Simulation summary

Formula, Symmetry, Case, Functional, Remark, Result
NaBaSF, P4/nmm, +2.4% uniaxial deformation along [001], r²SCAN, -, static relative permittivity 11
Y2Se2Te, Immm, -, PET-OMAD-S (machine-learned potential), -, G_VRH 23.38 GPa; Hill Young's modulus EH 58.88 GPa; Poisson's ratio (Voigt–Reuss–Hill average) 0.259; polycrystalline longitudinal sound velocity 3.788 km s⁻¹; S-wave velocity of the polycrystalline material 2.160 km s⁻¹; θD from the mean sound velocity 228.2 K
ScInS2, P63/mmc, -, GGA-PBEsol, -, E_f -1.4 eV per atom
ordered Al1.5Ga0.5NAs, Cmm2, -, r2SCAN+SOC, -, computed band gap 0.0 eV
CdCu6In, P-6m2, -, PET-OMAD-S (machine-learned potential), -, bulk modulus K 125 GPa
Ga3P2As, P3m1, -, GGA-PBEsol, -, "mass density 4.573 g/cm^3; mean nearest-neighbor separation 2.369 Å; unit-cell parameter a 3.898 Å; lattice constant c 9.548 Å; ⟨dNN⟩ (Ga site, 4-fold coordination) 2.387 Å"
cubic MnZrF6, -, ε_biax = +0.5% in the (001) plane, PET-OMat-S (machine-learned potential), -, lowest zone-center optical phonon frequency (negative if imaginary) 33.29 1/cm
TbRu2B2, I4/mmm, -, DFT-LDA, -, magnetic moment per atom 1.2 μ_B/atom
ordered Cd0.25Hg0.25Zn0.5Se, Amm2, -, r²SCAN, -, hole effective mass (harmonic mean over directions) 0.175 m_e
Mo3PtSe8, R-3, -, v2-sregTM, -, D(E) averaged from about 0.4 eV below to about 0.4 eV above EF 0.366 states/eV per atom; spin polarisation in the vicinity of the Fermi level -42.35 %; largest single-site spin moment (m_max) 1.478 μB
ordered AgIn0.5Ga0.5Se0.5Te1.5, P1, at 6 GPa, HSE, -, average volume per atom 28 Å³/atom
Ni4Au, C2/m, on the lattice of Pt4Au, GGA-PBEsol, without LO-TO splitting, maximum zone-center phonon frequency (no LO-TO splitting) 186 1/cm